Task: estimate the EAM (force field) result for AlCu [R-3m].
Answer: energy difference ΔE with respect to the P-1 phase -35.86 meV per atom